Al₃Ru₅Ti₂ in P2/m, No. 10 by r2SCAN → shortest interatomic contact 2.593 Å
CaPtGe in P21/c by r2SCAN → shortest interatomic contact 2.417 Å
HfTi4MoN6 in C2/m by r2SCAN → shortest interatomic contact 2.064 Å
delta-Cr, (001) surface plane, 12.9 Å thick film by r2SCAN (remark: doubtful) → shortest interatomic contact 2.194 Å
O₄PtRu in P2₁/c, No. 14 by r2SCAN → shortest interatomic contact 1.930 Å
C₅Ti₆ in C2/m, No. 12 by r2SCAN → shortest interatomic contact 2.055 Å
Pt4Ni5 in C2/m by r2SCAN → shortest interatomic contact 2.547 Å
O₄PtSn in Cmmm, No. 65, (100) surface plane, 9.8 Å thick film by r2SCAN (remark: doubtful) → shortest interatomic contact 1.970 Å